WTeO6 [R-3], holes by r2SCAN+SOC -> Seebeck coefficient (1e+18 cm⁻³ doping, 900 K) 852 uV/K, Seebeck coefficient (1e+19 cm⁻³ doping, 900 K) 654 uV/K, Seebeck coefficient (1e+20 cm⁻³ doping, 900 K) 456 uV/K, Seebeck coefficient (1e+21 cm⁻³ doping, 900 K) 259 uV/K
NH6AsO4 [I-42d], holes by r2SCAN+SOC (remark: The holes are so heavy that they may hop rather than move in bands, which the calculation assumes) -> Seebeck coefficient (1e+18 cm⁻³ doping, 900 K) 884 uV/K, Seebeck coefficient (1e+19 cm⁻³ doping, 900 K) 686 uV/K, Seebeck coefficient (1e+20 cm⁻³ doping, 900 K) 487 uV/K, Seebeck coefficient (1e+21 cm⁻³ doping, 900 K) 288 uV/K